With rev-vdW-DF2//r2SCAN+rVV10, we obtain for the reaction O-[C3H9Si]* + MoCp2H2 → O-MoH(C5H5)2* + [C3H9Si]H (MoCp2H2 = bis(cyclopentadienyl)dihydridomolybdenum) at a full inhibitor layer of (dimethylamino)trimethylsilane (bound by SiMe3(NMe2) + H* → SiC3H9* + C2H7N; 2.8 per nm²) on amorphous SiO2 with 4.1 OH per nm² (1.45 nm² cell) (remark: not checked against measurements; a spectator ligand has slipped on or left its metal; one patch of a glass that a learned potential made; the slab has a lower form) a transition-state energy (relative to the separated reactants) of 3.13 eV and an activation barrier (from the adsorbed state) of 3.64 eV. Calculations on the reaction C3H9Si* + H2 → C3H10Si + H* at a full inhibitor layer of (dimethylamino)trimethylsilane (bound by SiMe3(NMe2) + H* → SiC3H9* + C2H7N; 2.7 per nm²) on amorphous MoO3 with 4.1 OH per nm² (a model of molybdenum's native oxide) (1.46 nm² cell) with r2SCAN+rVV10 (remark: this method missed its lab check on layers' densities and losses; one patch of a glass that a learned potential made) yield an activation barrier (from the adsorbed state) of 2.38 eV, a transition-state energy (relative to the separated reactants) of 2.38 eV, a reaction energy (from the separated reactants to the adsorbed products) of 1.09 eV, a reaction energy (from the separated reactants to the separated products) of 1.60 eV, a reaction energy (from the separated reactants to the separated products, with the surface annealed) of 1.14 eV and a desorption energy of the gaseous product of 0.51 eV. Calculations on a Si vacancy near the interface of SiO2 on the polar faces of 4H-SiC (6.4 Å into the 4H-SiC from interface 2, the C face, (000-1), of 4H-SiC against SiO2, at a site bonded to 4 C) with TASK (remark: one site in one model; the defect moves or rebonds away from this site; a broken-symmetry spin state; the same calculation in HSE06 missed its lab check) yield an effective correlation energy U (charge +1) of 0.89 eV, an effective correlation energy U (charge 0) of -1.08 eV and an effective correlation energy U (charge -1) of 1.13 eV. Calculations on a F interstitial defect in zinc-blende GeSi in F-43m (ordered compound, not a random alloy, M_tot(q = +1) = 0 μB, M_tot(q = 0) = 1 μB) with r2SCAN (remark: the same atoms are lower as another defect; one charge is never the lowest (negative U); such energies were too low in their lab check) yield a vertical photoionization energy (electron release from charge 0) of 0.46 eV and a vertical emission energy if radiative (hole capture at charge 0) of 0.31 eV. Calculations on a surface Si atom (bonded to O and 2 Si, and to C of the adsorbate; 1.4 Å below the adsorbate-free surface's top heavy atom) beside reacted CO (inserted into a surface Si-Si bond) on OH- and H-passivated Si(100)-2×1 (one of each per dimer, OH lining one side of the row and H the other) (at a coverage of 0.85/nm²) with r2SCAN+rVV10 (remark: other products may be lower) yield a bond length Si-O of 1.65 Å, a shortest bond length Si-Si of 2.35 Å, a longest bond length Si-Si of 2.36 Å and a bond length Si-C (to the adsorbate) of 1.95 Å. With rev-vdW-DF2, we obtain for atomic Cl adsorbed on Si-terminated, (111)-oriented C54-TiSi2 precovered with 17.6 × 10¹⁴ Si atoms/cm² (simulation cell of 1.36 nm² in the surface plane) (remark: the surface itself rearranges; the layer rearranges into a lower form than its reference; the layer has a lower arrangement that the search missed; the search may have missed a lower arrangement of the layer) a net Bader charge on the adsorbate of -0.74 e, a work function change on adsorption of 0.22 eV and a highest harmonic wavenumber of the adsorbate of 320 cm-1. Calculations on an In atom (neighbours O at 2.05, 2.15, 2.17, 2.17 and 2.25 Å; nearest metal Ga at 3.09 Å; 4.56 Å from the defect) at an O vacancy (charge +1; the missing O was bonded to 2 In and 1 Ga; nearest metals Ga at 2.0 Å, In at 2.3 Å, In at 2.7 Å, Zn at 3.6 Å and Ga at 3.8 Å) in amorphous In-Ga-Zn-O (In:Ga:Zn = 10:1:1) with r2SCAN (remark: not checked against measurements; a learned potential made the glass; this method's Ga and In couplings were 30 to 70% too small in two measured radicals; the isotropic part lacks core polarization; this form is never the stable one in HSE06) yield an isotropic ¹¹⁵In hyperfine coupling of 190 MHz, a principal ¹¹⁵In hyperfine value (smallest in size) of 188 MHz, a principal ¹¹⁵In hyperfine value (middle in size) of 188 MHz and a principal ¹¹⁵In hyperfine value (largest in size) of 194 MHz. With harmonic transition-state theory on RPBE//rev-vdW-DF2, we obtain for the reaction SiH3SiHSiH3* → SiH3SiH* + SiH3* on Ru/Si-terminated CsCl-type RuSi(110) (remark: a bond is so stretched that an adsorbate may be little more than its pieces; the surface itself rearranges; only an estimate, as no saddle converged) a log10 of the forward rate constant in s⁻¹ (200 °C) of 4.2, a log10 of the forward rate constant in s⁻¹ (300 °C) of 5.7, a log10 of the forward rate constant in s⁻¹ (400 °C) of 6.7 and a log10 of the backward rate constant in s⁻¹ (300 °C, per site at unit coverages) of 5.0. Calculations on atomic Cl on Ru(0001)-(1×1)-H (H in fcc hollows) (surface coverage 0.99 /nm²) with r2SCAN+rVV10 yield a shortest bond from adsorbate Cl to surface Ru of 2.51 Å. With HSE06 on r2SCAN geometries, we obtain for an O atom (bonded to 1 Ga and 3 Zn at 1.83 to 2.07 Å) in amorphous In-Ga-Zn-O (In:Ga:Zn = 3:1:2) (quenched, defect-free, sample ID 4) (remark: such values missed their lab check; a learned potential made the glass; the sign means little, as η is near 1) a quadrupole coupling C_Q of ¹⁷O of 2.50 MHz. Calculations on an O vacancy in an m-HfO2(010) stack contacted on both sides by Mo(110) electrodes (in monoclinic HfO2, 6.2 Å from the outermost electrode layer at interface 1, site with 3 Hf nearest neighbours, areal density 9.4×10¹³ cm⁻²) with LAK (remark: one site in one model; only metastable here; not checked against measurements) yield a formation energy at the electrode's Fermi level (against O2 molecules) of 6.65 eV, a scavenging energy to move this site's O into the electrode (negative if favourable) (between the electrode's inner atoms) of 6.04 eV and an energy to move this site's O to the nearer interface (negative if favourable) of 2.01 eV. With B3LYP-D4/C-PCM, we obtain for the first transition state in the aqueous cleavage of the Si-Si bond of Si(SiH3)(PH2)(OH)-SiH3 (a cluster model of silicon with phosphorus) by HF (3 further explicit waters, etchant at 1 mol/L, associative path; at this point: Si-F forms and 2 H transfers) a Si-Si distance (bond to the leaving group) of 2.353 Å, a magnitude of the imaginary frequency of 448 cm-1, a Si-F distance (forming bond) of 1.948 Å and an angle between the forming bond and the bond to the leaving group of 89 degrees. With r2SCAN+rVV10, we obtain for o-HfO2 (Pca21) with 6.25 cation % Al filled layer by layer into adjacent cation planes stacked along [001] and compensating vacancies at 1.56% of the O positions (unstressed Hf30Al2O63 supercell, single-domain, long axis labelled 1, positive 3 along the polarization relative to the fluorite parent phase) a clamped-ion piezoelectric constant e33 of 0.58 C/m², an internal-strain part of the piezoelectric constant e33 of -1.99 C/m² and a clamped-ion elastic constant C33 of 456 GPa. With PW6B95-D3(BJ)//ωB97X-D3(BJ), we obtain for the product complex of the gas-phase abstraction InCl3 + SiH3 → InCl2 + SiH3Cl (doublet) (remark: not checked against measurements) an enthalpy at 298 K relative to the separated reactants of -129.9 kJ/mol. With r2SCAN, we obtain for an O atom (bonded to 2 In and 1 Zn; 2.97 Å from the defect) at interstitial H (charge +1; as a hydroxyl; nearest metals Zn at 2.3 Å, In at 2.5 Å, In at 2.6 Å, Ga at 2.8 Å and Zn at 3.0 Å) in am-InGaZnO4 (remark: such values missed their lab check; a learned potential made the glass) a quadrupole coupling C_Q of ¹⁷O of 5.67 MHz and a field-gradient asymmetry η of 0.41. With rev-vdW-DF2//r2SCAN+rVV10, we obtain for the reaction RuCp2 → C10H9Ru* + H* (by C-H scission, with the H going to the surface's N; RuCp2 = bis(cyclopentadienyl)ruthenium) at a full inhibitor layer of bis(dimethylamino)dimethylsilane (bound by SiMe2(NMe2)2 → SiC4H12N* + C2H6N*; 1.1 per nm²) on bare TiN(100) slab (lateral cell area: 1.78 nm²) (remark: not checked against measurements) a transition-state energy (relative to the separated reactants) of 1.11 eV, a shift of the transition-state energy by the inhibitor (inhibited less uninhibited surface, each at its best site) of 0.69 eV and a reaction energy (from the separated reactants to the adsorbed products) of 0.84 eV. Calculations on gaseous Sn(NMe2)2 (name: bis(dimethylamido)tin) with ωB97M-V without VV10//ωB97X-D3(BJ) (remark: not checked against measurements) yield a mean static electronic polarizability of 17.5 Å³. Calculations on the reaction MoH(Cp)* → Mo(Cp)* + H* on Mo(110) with rev-vdW-DF2 (remark: this method missed its lab check) yield an activation barrier from the adsorbed reactant of 0.33 eV. Calculations on one Sb atom on free-standing pristine hexagonal bilayer SiO2 with r2SCAN+rVV10 (remark: this method missed its lab check) yield a binding energy (at its deepest site, against the free atom, positive if bound) of 0.15 eV and an energy relative to bulk Sb (at its deepest site) of 2.64 eV. Calculations on a polar o-phase (Pca21) Hf0.5Zr0.5O2 (111) film with 5 layers of metal ions and vacuum on both sides (1 OH⁻ attached to the positive polar surface and 1 H⁺ to the negative one per 91 Å², 1×2 in-plane supercell, polar c axis, Hf planes alternating with Zr planes) with LDA on r2SCAN+rVV10 geometries (remark: not checked against measurements; includes the effect of the field from its faces' net charge) yield an excess energy per surface area (mean of both faces, relative to the crystal and free H2O at 0 K) of 1.337 J/m², an energy relative to the bulk monoclinic (P21/c) phase and free H2O at 0 K of 422.0 meV per cation and an energy change from the bare film (per pair of charges put on the faces, taking up H2O, negative if favorable) of -2.873 eV. Calculations on an AbbA BccB-stacked parallel InSe bilayer (under a normal load of 4 GPa, stacking sequence read from the bottom, uppercase = anion) with rev-vdW-DF2 (remark: not checked against measurements) yield a valence band maximum relative to the vacuum above of -5.655 eV and a conduction band minimum relative to the vacuum above of -4.884 eV. Calculations on the ligand transfer F* + SnCl4 → Cl* + SnFCl3, which hands Cl to a top Zn atom (originally bonded to 4 F and 1 O) on fluorinated wz-ZnO(10-10), 11.9 F nm⁻² (lateral cell area of 1.34 nm²) with transition-state theory on r2SCAN+rVV10 (remark: this method missed its lab check on barriers; a higher saddle may lie on the way; much of the barrier may be the way back from a partly reacted state; the products lie above the transition state; the surface is metastable, as it has a lower form) yield a log10 of the rate of crossing the barrier in s⁻¹ (from the gas at 1 Torr, per free site, 250 °C) of 4.4, a log10 of the rate of crossing the barrier in s⁻¹ (from the gas at 1 Torr, per free site, 350 °C) of 3.8, a log10 of the rate constant of crossing the barrier in s⁻¹ (from the adsorbed state, 150 °C) of 5.5, a log10 of the rate constant of crossing the barrier in s⁻¹ (from the adsorbed state, 250 °C) of 6.8 and a log10 of the rate constant of crossing the barrier in s⁻¹ (from the adsorbed state, 350 °C) of 7.7. With r2SCAN ΔSCF on r2SCAN+rVV10 geometries, we obtain for a C atom (in C2H6Al; bonded to 3 H and Al) of reacted AlMe2Cl (split into C2H6Al (on Ru) and Cl (on Al and Ru)) on clean (110) surface of RuAl (at a coverage of 1.00/nm²) (remark: its lab check passed, but had no case like this; other products may be lower) a core-level C 1s binding energy (from the Fermi level, calibrated to one measured line) of 283.31 eV. Calculations on gaseous SiH3(OAc) (name: (acetato)silane) with ωB97M-V without VV10//ωB97X-D3(BJ) (remark: not checked against measurements) yield a mean static electronic polarizability of 8.59 Å³. Calculations on the Pt(111)/wz-Al0.67Sc0.33N(0001)/Pt(111) heterostructure under short-circuit conditions (8 cation planes thick, ordered alloy with zigzag chains of the rarer cation, fcc Pt strained to fit the film, abrupt single-domain model, with 1/3 H added for each outermost cation at its top interface, polarized toward the top interface, at the interface that the polarization points away from) with r2SCAN+rVV10 (remark: not checked against measurements) yield an areal density of contacts from the film's Al to the electrode's Pt of 21.7 per nm², a shortest length of contacts from the film's Al to the electrode's Pt of 3.03 Å and a mean length of contacts from the film's Al to the electrode's Pt of 3.05 Å. With r2SCAN+rVV10, we obtain for the reaction N-[C3H7Cl2Si]* + MoCl5 → N-MoCl4* + [C3H7Cl2Si]Cl at a full inhibitor layer of trichloro(propyl)silane (bound by Si(nPr)Cl3 + H* → SiC3H7Cl2* + HCl; 2.6 per nm²), less one molecule per cell, on a-Si3N4 slab terminated by NH2 (4.3 nm⁻²) and NH (4.3 nm⁻²) (lateral cell area: 1.16 nm²) (remark: not checked against measurements; its edge-sharing tetrahedra may be unusually reactive; one patch of a glass that a learned potential made; the separated products may be too high; the slab has a lower form) a reaction energy (from the separated reactants to the separated products) of -1.64 eV. Calculations on interstitial Cr in rutile GeO2 in P42/mnm with HSE06 (remark: a lower state may be missing; this method missed its lab check on levels) yield an emission width at 300 K (hole capture at charge +2) of 0.89 eV. Calculations on SiCl2_ad on the CoSi(100) facet terminated by both Co and Si and already bearing O adatoms at an areal density of 10.2 nm⁻² (simulation cell of 1.17 nm² in the surface plane) with rev-vdW-DF2 (remark: the surface itself rearranges; the layer rearranges into a lower form than its reference; the layer has a lower arrangement that the search missed; may include a further rebuilding of the surface) yield a shortest bond from adsorbate Si to surface Co of 2.21 Å, a shortest bond from adsorbate Si to surface Si of 2.66 Å and a longest Cl-Si bond length within the adsorbate of 2.10 Å. Calculations on a freestanding 2H-phase WS2 monolayer with two neighboring S vacancies in the same S plane with HSE06 (remark: such sites, shapes and spins missed their lab check) yield a net spin moment (charge 0) of 0.0 μB and a net spin moment (charge -1) of 1 μB. Calculations on Ca5Au3 in I4/mcm (r2SCAN structure) with r2SCAN + Boltzmann transport with a constant relaxation time (remark: this method missed its lab check on Hall coefficients for a constant mean free path; a component's sign depends on the scattering that is assumed) yield an ordinary weak-field Hall coefficient at 295 K (negative if electron-like) (field along a) of -11.6 ×10⁻¹⁰ m³/C, an ordinary weak-field Hall coefficient at 295 K (negative if electron-like) (field along c) of -1.51 ×10⁻¹⁰ m³/C and an ordinary weak-field Hall coefficient at 295 K (negative if electron-like) (averaged over directions) of -8.26 ×10⁻¹⁰ m³/C. With r2SCAN+rVV10, we obtain for cation-codoped polar orthorhombic ZrO2 containing In (3.12% of cation sites) and Nb (3.12% of cation sites) (no applied stress, random alloy modelled by one Zr30InNbO64 SQS, single-domain, axis convention: 1 the longest axis, 3 parallel to P on the fluorite-referenced branch) (remark: not checked against measurements) a piezoelectric constant e33 of -1.69 C/m², a piezoelectric constant e31 of -1.91 C/m², a piezoelectric constant e32 of -1.95 C/m², a piezoelectric constant e15 of -0.28 C/m² and a piezoelectric constant e24 of 0.74 C/m². With r2SCAN + SOC, we obtain for AsZr in Fm-3m (geometry optimized at the r²SCAN level) (remark: the lattice has imaginary phonons at 295 K in one or more functionals) a ballistic conductance per area (across the (001) plane) of 0.638 ×10¹⁵ S/m², a ballistic conductance per area (across the (110) plane) of 0.731 ×10¹⁵ S/m² and a ballistic conductance per area (across the (111) plane) of 0.776 ×10¹⁵ S/m².